Computed values

ordered AlAs0.75Sb0.25 (Pm) / DFT-PBEsol / cell volume per atom 24.4 Å3/atom
BaCrP2O7 (P-1) / N12 (remark: doubtful: it includes the strain energy of another functional's geometry) / E_form -2.40 eV atom⁻¹
Cu1 Ni3 Ti2 (P-3m1), neutral Ni-on-Ti antisite (Ni_Ti), 36-atom cell / DFT-r2SCAN (remark: doubtful: a reported test of magnetic order or of stability may not show what is said of it) / electronic DOS in a window of about ±0.4 eV centered on the Fermi energy 0.757 states/eV per atom
(11-20) iridium trifluoride surface (R-3c), 9.9 Å film / r²SCAN+SOC / calculated bandgap energy 0.53 eV
(110) calcium silicon nitride surface (I-42d), 3.7 Å film / r²SCAN+D3(BJ)-ATM / electron affinity 1.81 eV
La3Pd (Cmcm), neutral La vacancy (14-fold site), 24-atom cell, Pd-rich / DFT-HSE06 (remark: doubtful: it includes the strain energy of another functional's geometry) / defect formation enthalpy ΔHf 0.99 eV
Cu1 In1 Sc1 (P63/mmc) / r²SCAN+SOC / electronic DOS in a window of about ±0.2 eV centered on the Fermi energy 0.694 states/eV per atom
Bi1 Ga1 O3 (Pnma) / r²SCAN+D3(BJ) / hole conductivity effective mass (directional harmonic mean) 1.227 m_e
In2 S1 Se2 (C2/m), freestanding sheet, 1 layer / HISS / conduction-band effective mass 0.46 m_e
B1 Cu2 Pd6 (Fm-3m), substitutional Ag on the Pd site (Ag_Pd), 1 in 24 / DFT-r2SCAN (remark: doubtful) / electronic DOS in a window of about ±0.4 eV centered on the Fermi energy 0.475 states/eV per atom
Ge4 Ir4 La1 Sr1 (P4/mmm), substitutional Si on the Ge site (Si_Ge) (site 1 of 2), 1 in 16 / SG4 / electronic DOS in a window of about ±0.4 eV centered on the Fermi energy 0.378 states/eV per atom
GaBN2 (Amm2) / DFT (LDA) / hole conductivity effective mass (directional harmonic mean) 1.600 m_e